With MACE-MPA-0 (machine-learned potential), we obtain for monoclinic GeSiO4 in C2 (under uniaxial strain of -4.5% in the [001] direction) an atomic volume of 16 Å³/atom.
Calculations on monoclinic Li2HfO3 (lithium metahafnate) in C2/m with DFT (LDA) yield an atomic volume of 10 Å³/atom.
With DFT (PBEsol), we obtain for trigonal AlBSb2 in P3m1 an atomic volume of 23 Å³/atom.
Calculations on orthorhombic W2Ta in Fmmm with DFT (r2SCAN) yield an atomic volume of 16 Å³/atom.
Calculations on orthorhombic AuAsF4 in Cmmm with DFT (PBEsol) yield an atomic volume of 16 Å³/atom.
With MACE-MPA-0 (machine-learned potential), we obtain for AgCu3Co2Sn2 in Amm2 an atomic volume of 15 Å³/atom.
Calculations on tetragonal SnCs2BrI5 in I4mm ((001) plane strained biaxially by +1.2%) with PBE+D3 yield an atomic volume of 46 Å³/atom.
With PET-OMat-S (machine-learned potential), we obtain for KFeTi2O6 in P4/mmm an atomic volume of 12 Å³/atom.